First-principles data

3C-SiC (F-43m) with Sn on 1.56% of the C sites (7.6×10²⁰ cm⁻³), periodic array of neutral dopants, at the undoped r2SCAN lattice, no spin-orbit coupling
functional: DFT (r2SCAN)
remark: not checked against measurements
calculated mean energy of the Sn p level in the gap (above the valence band edge): 0.88 eV
calculated bottom of the Sn p level in the gap (above the valence band edge): 0.48 eV
calculated top of the Sn p level in the gap (above the valence band edge): 1.16 eV
Sn p gap-state occupancy: 100 %
share on Sn of the Sn p level in the gap: 32 %